We ran r2SCAN meta-GGA on an O atom (bonded to 3 Ga; 3.14 Å from the defect) at an O vacancy (charge +2; the missing O was bonded to 2 Ga and 1 Zn; nearest metals Ga at 2.1 Å, Ga at 2.5 Å, Zn at 2.6 Å, Ga at 2.9 Å and Ga at 3.3 Å) in a-Ga-Zn-O (cation ratio Ga:Zn = 5:1) (remark: such values missed their lab check; a learned potential made the glass; includes a lasting rearrangement of the glass; the sign means little, as η is near 1) and found that its ¹⁷O C_Q is 4.31 MHz and its ηQ is 0.94.

When the gas-phase reaction TaF5(NH3) → TaF5 + NH3 is calculated with a collision-limit estimate on r²SCAN-D4//PBE0-D3(BJ) (remark: not checked against measurements), the upper bound on log10(k∞/s⁻¹) at 200 °C is 3.1, the upper bound on log10(k∞/s⁻¹) at 300 °C is 5.5 and the upper bound on log10(k∞/s⁻¹) at 400 °C is 7.1.

We ran HSE06 on r²SCAN geometries on an O atom (bonded to 1 Ga and 2 Zn; 3.37 Å from the defect) at an O vacancy (charge 0; the missing O was bonded to 1 Ga and 2 Zn; nearest metals Ga at 1.5 Å, Zn at 1.5 Å, Zn at 1.8 Å, Ga at 3.1 Å and Zn at 3.2 Å) in a-Ga-Zn-O (cation ratio Ga:Zn = 1:5) (remark: such values missed their lab check; a learned potential made the glass) and found that its ¹⁷O C_Q is 4.94 MHz.

When Sc_Hf–La_Hf in HZO (Pc, no. 7) (polar orthorhombic phase, Hf and Zr in alternate (001) planes, charge -1, spin 1/2, about C1 symmetry, nucleus: Hf with 7 O at 2.05 to 2.20 Å, 3.12 Å from the atom with the most spin) is calculated with PBEsol on HSE06 geometries (remark: this charge is never the stable one; the isotropic part lacks core polarization), the isotropic hyperfine coupling constant of ¹⁷⁷Hf is -7.96 MHz and the ¹⁷⁷Hf dipolar HFC A_dip (A∥ = A_iso + 2A_dip) is -0.24 MHz.

When C on O's site next to Ta on Hf's site in HfO2 (Pca21) (charge 0, spin 1/2, on the O site with 3 Hf at a mean 2.10 Å, about C1 symmetry, nucleus: Ta with 1 C at 1.96 Å and 6 O at 2.04 to 2.25 Å, part of the defect, 1.96 Å from the atom with the most spin) is calculated with PBEsol on HSE06 geometries (remark: this charge is never the stable one; the electron may be partly the host's own), the atomic spin population (Voronoi partitioning) is 0.081 electrons.

We ran r²SCAN with semicore states on an In atom (bonded to 5 O at 2.06 to 2.20 Å) in a-In-Ga-O (cation ratio In:Ga = 1:1) (quenched structure 7, no defects) (remark: such values missed their lab check, which had only other elements; a learned potential made the glass) and found that its C_Q (e²qQ/h) of ¹¹⁵In is 287 MHz.

We ran optB88-vdW//rev-vdW-DF2 on the elementary step SiCl2* → SiCl* + Cl* on the Si-terminated (210) surface of HfSi (cell with b < c < a) (remark: the same calculation in rev-vdW-DF2 missed its lab check) and found that its activation energy from the adsorbed reactant is 0.06 eV and its energy of the activated complex relative to the reactant in the gas phase is -2.56 eV.

When the protolytic elimination of HCl from MoO2Cl2 + CH3SH to form MoO2(CH3S)Cl in the gas phase is calculated with ωB97M-V//ωB97X-D3(BJ), the Eckart transmission coefficient for the highest-energy transition state at 100 °C is 1.1, the Eckart transmission coefficient for the highest-energy transition state at 200 °C is 1.1, the Eckart transmission coefficient for the highest-energy transition state at 300 °C is 1 and the Eckart transmission coefficient for the highest-energy transition state at 400 °C is 1.

We ran HSE06 ΔSCF on r²SCAN+rVV10 geometries on a Si atom (in Cl2Si; bonded to 2 Cl, and to 2 O of the surface) of the adsorbed product of the step O-H* + O-SiCl3* → (O)2SiCl2* + HCl (earlier: SiCl4 binds at O-H and loses Cl as HCl) on (101)-oriented α-cristobalite SiO2 with a single-silanol surface concentration of 4.9 × 10¹⁴ cm⁻² (adsorption density 0.61 nm⁻²) (remark: its lab check passed, but had no case like this; the product may have lower forms) and found that its Si 2p3/2 core-level binding energy (CLBE, from the surface's pre-adsorption vacuum level, aligned to one measured peak) is 109.72 eV and its Si 2p3/2 binding energy shift relative to the substrate peak is 1.03 eV.

When O in-diffusion at the Si/Ti-terminated C54-TiSi2(131) surface (axes a < b < c, the most weakly bound atom of an adsorbed layer of 9.5 O atoms/nm² (7 per cell), with the others left on the surface, from its most stable site up to 2.15 Å deep to that 2.15 to 4.3 Å deep) is calculated with BEEF-vdW on rescaled rev-vdW-DF2 geometries (remark: not checked against measurements; a lower route may have been missed; not the effective barrier, as the route passes a lower minimum that would trap the atom), the transition-state energy relative to the initial state, excluding zero-point energy is 2.36 eV.

When the reaction NH3* → NH2* + H* on Ir(111) precovered with 1.9 CH2CHCH2 per nm² (1.03 nm² cell) is calculated with optB88-vdW//rev-vdW-DF2 (remark: the same calculation in rev-vdW-DF2 missed its lab check on clean surfaces' barriers; any barrier to entering the layer is left out), the energy of the activated complex relative to the reactant in the gas phase is 0.23 eV.

We ran PW6B95-D3(BJ)//ωB97X-D3(BJ) on the gas-phase ligand exchange Sn(CH3)4 + BH3 → SnH(CH3)3 + BH2CH3 (remark: not checked against measurements) and found that its enthalpy barrier at 298 K with respect to the free reactants on the singlet potential energy surface is 10.3 kJ/mol.

When the etch step (*Sb)2GaF → the surface without it + GaF(g) (GaF leaving; once the site has reacted with 1 HF) on bare GaSb(110) (1.58 nm² cell) is calculated with HSE06-D3(BJ)//r²SCAN+rVV10 (remark: not checked against measurements), the energy change of reaction through to fully separated products is 1.76 eV and the ΔE_des of the gaseous product is 1.18 eV.

We ran r2SCAN meta-GGA on a C_i center in cubic diamond (carbon) (net magnetization 0 μB (q = 0), 1 μB (q = -1)) (remark: the spin is unsure; may be a broken-symmetry spin state; such values missed their lab check) and found that its Franck–Condon shift dFC in charge state 0, from the geometry of charge state -1 is 0.06 eV, its Huang-Rhys parameter for charge state 0, from the relaxed geometry of charge state -1 is 0.62, its effective vibrational quantum ħΩ at charge 0 along the generalized coordinate Q between charge states 0 and -1 is 94 meV, its Franck–Condon shift dFC in charge state -1, from the geometry of charge state 0 is 0.06 eV, its Huang-Rhys parameter for charge state -1, from the relaxed geometry of charge state 0 is 0.61 and its effective vibrational quantum ħΩ at charge -1 along the generalized coordinate Q between charge states 0 and -1 is 93 meV.

We ran HISS on V_O–Sn_In in c-indium(III) oxide (In site with 6 O ligands, mean bond length 2.19 Å, net spin moment 1 μB when the charge is +2 and 0 μB when it is +1) (remark: one charge is never the lowest (negative U); the pair isn't bound at some charges; from an extrapolated curve; such values missed their lab check) and found that its Franck–Condon shift dFC in charge state +1, from the geometry of charge state +2 is 0.80 eV and its Huang-Rhys parameter for charge state +1, from the relaxed geometry of charge state +2 is 27.

When P_Si–Mg_Si in 4H-silicon carbide (4H polytype, 0 charge state, C1 symmetry) is calculated with r2SCAN meta-GGA, the minimum P-C bond distance at the defect site is 1.739 angstrom and the total magnetic moment (spin contribution) is 1 μ_B.

We ran r²SCAN+rVV10 on acetylacetone (enol) adsorbed on fluorinated monoclinic ZrO2(001), with 7.5 bridging F per nm² (coverage 0.93 × 10¹⁴ cm⁻², molecular state) and found that its surface deformation energy is 0.28 eV, its ΔE_def of the adsorbate is 0.09 eV, its interaction energy between the distorted adsorbate and distorted surface is -1.86 eV and its nonlocal dispersion component of E_ads is -0.45 eV.

We ran r²SCAN ΔSCF on HSE06 geometries on a Zn atom (bonded to 4 O at 1.94 to 2.05 Å; 2.9 Å from the defect's centre; 0.3 Å into the amorphous InGaZnO4 from the interface) at C on O's site with added H (charge +7; 2.8 Å into the amorphous InGaZnO4 from the interface) in a stack of a-Al2O3 on a-InGaZnO4 (remark: atoms' shifts narrowly missed their lab check; one small model of the interface; includes a wider rearrangement of the stack; an unsure alignment; atoms move off their sites) and found that its Zn 2p CLS vs. the same atom with the defect absent is 2.38 eV.

We ran r²SCAN+rVV10//rev-vdW-DF2 on HCOOH* → HCOO* + H*, Ru(0001), 1.9 chd nm⁻² precoverage (1.59 nm² cell, chd: 1,3-cyclohexadiene) (remark: the same calculation in rev-vdW-DF2 missed its lab check on clean surfaces' barriers; the clean surface's cell may differ in width) and found that its ΔEa,app (covered − clean), with gas-phase reference states is -0.01 eV.

When a surface Co atom (bonded to 9 Co, and to C of the adsorbate; level with the adsorbate-free surface's top heavy atom; one of 2 alike) beside the adsorbed product of the step ZnEt2 → ZnEt* + Et* on clean (0001) surface of cobalt (adsorption density 1.19 nm⁻²) is calculated with PBEsol ΔSCF on r²SCAN+rVV10 geometries (remark: its lab check passed, but had no case like this; the product may have lower forms; about the mean of a spin-split line), the Co 2p3/2 binding energy shift relative to the substrate peak is -0.13 eV.

We ran optB88-vdW//rev-vdW-DF2 on AlHI2 adsorbed on Al-terminated Ni2Al3(10-11) (remark: the same calculation in rev-vdW-DF2 missed its lab check) and found that its adsorption energy (negative values indicate binding) is -2.78 eV and its formation energy w.r.t. Al(s) + HI(g) + H2(g) is -4.41 eV.

We ran r²SCAN-D4/SMD//B3LYP-D4 on the oxidative reaction of H2O2 with the Si–H bond of the silicon model cluster SiH(SiH3)2–H in aqueous medium (one-step oxidation at an etchant concentration of 1 mol/L, without further explicit waters) (remark: this method missed its lab check) and found that its ΔG(separated reactants → reactant complex) at 25 °C is 24.6 kJ/mol, its Gibbs free energy of the transition state (Si–O and H–O formation, Si–H and O–O cleavage) relative to the separated reactants at 25 °C is 149.8 kJ/mol and its G_rel of the product complex (25 °C, reference: infinitely separated reactants) is -393.1 kJ/mol.

When adsorbed SiH3SiHSiH3 on the Si-terminated (10-12) surface of NbSi2 at a preadsorbed Si coverage of 13.7 atoms nm⁻² (cell cross-section 1.53 nm^2) is calculated with rev-vdW-DF2 (remark: the layer has a lower arrangement that the search missed), the sum of net atomic Bader charges over the adsorbate is 0.05 e, the adsorbate-induced work function change is -0.18 eV and the ω_max of the adsorbate (harmonic) is 2150 cm-1.

When a Si atom (bonded to 3 Si at 2.33 to 2.36 Å; 2.2 Å from the defect's centre; 2.9 Å into the Si from the interface) at a Si vacancy (charge -1; spin moment 1 μB; 2.9 Å into the Si from the interface) in a stack of SiO2/Si(110) interface is calculated with HSE06 ΔSCF (remark: atoms' shifts narrowly missed their lab check; one small model of the interface; the mean of any spin-split line; includes a move of the unpaired electrons, which photoemission may not show; the frozen core made Si's shifts 12% too large in test molecules), the Si 2p CLS vs. the same atom with the defect absent is -1.08 eV.